First-principles data

Crystal, Case, Functional, Remark, Q_Bader of C (ground state) [e], "Bader charge on C in the core-hole state, including the charge of the hole [e]", Increase in the adsorbate's Bader electron population with the core hole (an overestimate of the charge transfer), Difference between the highest and lowest initial-state C 1s shifts of like atoms [eV]
α-cristobalite SiO2(101) with 4.9 single silanols per nm², "C atom (in C6H17HfN2; bonded to 3 H and C; one of 2 alike) of the adsorbed product of the step O-Hf(NEtMe)3* + H2 → O-HfH(NEtMe)2* + HNEtMe (earlier: Hf(NEtMe)4 binds at O-H and loses NEtMe as HNEtMe), coverage 0.61 per nm²", r²SCAN on r²SCAN+rVV10 geometries, the product may have lower forms, 0.09, -1.08, 0.05, 0.19